hydroxylated α-cristobalite SiO₂(101) with 4.9 single silanols per nm², reaction O-H* + SiCl4 → O-SiCl3* + HCl (first ligand exchange), in-plane supercell area 1.63 nm² | transition-state theory on rev-vdW-DF2//r²SCAN+rVV10 (remark: r2SCAN+rVV10 missed its lab check on barriers) | base-10 logarithm of the per-site rate (s⁻¹, per free site) of barrier crossing from the gas at 1 Torr and 100 °C: -6.9 | base-10 logarithm of the per-site rate (s⁻¹, per free site) of barrier crossing from the gas at 1 Torr and 200 °C: -5.3 | base-10 logarithm of the per-site rate (s⁻¹, per free site) of barrier crossing from the gas at 1 Torr and 300 °C: -4.2 | base-10 logarithm of the per-site rate (s⁻¹, per free site) of barrier crossing from the gas at 1 Torr and 400 °C: -3.5 | log10(k/s⁻¹) from the adsorbed state at 100 °C: 0.0 | log10(k/s⁻¹) from the adsorbed state at 200 °C: 2.4
4H-SiC (P63mc) with a substitutional In concentration of 1.0×10²¹/cm³ (2.08% of Si lattice sites), ordered array of neutral impurities on hexagonal (h) sites, 4 nearest-neighbor C, pure host's r2SCAN lattice, local symmetry 3m, spin-orbit coupling neglected | r2SCAN meta-GGA (remark: not checked against measurements; another form is close in energy, and other methods may prefer it; one dopant per cell can't show mixed charge states) | number of free holes per dopant atom: 1
an adlayer of N(CH3)2 on Al/Sc-terminated Al3Sc(111), 1.16 nm² cell | rev-vdW-DF2 | WF at 3.4 per nm²: 3.24 eV | q_Bader per adsorbate (average, 3.4 nm⁻²): -0.88 e | WF at 4.3 per nm²: 3.33 eV | q_Bader per adsorbate (average, 4.3 nm⁻²): -0.80 e | WF at 5.2 per nm²: 3.38 eV | q_Bader per adsorbate (average, 5.2 nm⁻²): -0.75 e
interstitial H in loosely packed, low-density amorphous InGaZnO₄ (5.24 g/cm³), realization no. 4 of the 168-atom cell | HSE06 (relaxed in HSE06) + transition-state theory with r²SCAN prefactors (remark: a learned potential made the glass; the activation energy is too high, to judge by measurements) | activation energy of diffusion for the defect in the +1 charge state, 100–400 °C: 1.23 eV | log10 of the pre-exponential factor of the diffusion coefficient in cm²/s, q = +1, from 100 to 400 °C: -2.5
O-site F in amorphous In-Ga mixed oxide ([In]:[Ga] = 3:1), EF − E_CBM = 0, vs. ½F₂ and ½O₂ | HSE06 (relaxed in HSE06) (remark: a learned potential made the glass; not checked against measurements; some sites trap no further electrons; some of its traps are shallow in r2SCAN, and may ionise in a larger cell) | standard deviation of the formation energy over sites, charge state -1: 0.72 eV
clean Ru(0001) surface, reaction AlMe2(OiPr) → AlMe(OiPr)* + Me* (AlMe2(OiPr) = isopropoxodimethylaluminium) at a full inhibitor layer of bis(dimethylamino)dimethylsilane (bound by SiMe2(NMe2)2 → SiC6H17N2* + ½ H2; 1.9 per nm²), less one molecule per cell,, 1.57 nm² surface unit cell, gas-phase pressure of 10 Pa | transition-state theory on optB88-vdW//r²SCAN+rVV10 (remark: not checked against measurements; from a constrained structure, not a true saddle; with estimated vibrations) | Arrhenius Ea of the reaction from the adsorbed state at 250 °C: 0.19 eV | log10 of the first-order rate constant for reaction of the adsorbed species, in s⁻¹, at 250 °C: 11.2 | log10 of the backward rate constant (s⁻¹) at 250 °C: 12.4 | lg(rf / s⁻¹) per site, reverse reaction excluded, T = 250 °C: 4.3
an As dangling bond (backed by one Al, one Ga and one In) near the interface of Al2O3 on As-terminated In0.5Ga0.5As(001), 0.8 Å into the In0.5Ga0.5As from interface 2, the lower As-terminated (001) face of In0.5Ga0.5As against Al2O3 | HSE06 hybrid DFT (remark: one site in one model; the carrier is trapped on other atoms nearby; this method missed its lab check) | 75As isotropic hyperfine interaction at the main spin-bearing atom, charge state 0: 403.4 MHz
aqueous oxidation of the Si-H bond of Si(NH2)3-H (a cluster model of hydrogen-rich nitride or polysilazane) by H2O2, 3 more waters included explicitly, 1 mol dm⁻³ etchant, oxidation proceeds stepwise | r²SCAN-D4/SMD//B3LYP-D4 (remark: this method missed its lab check; the vibrations don't confirm a saddle) | G(TS1) − G(separated reactants) for Si–O formation at 25 °C: 44.3 kJ/mol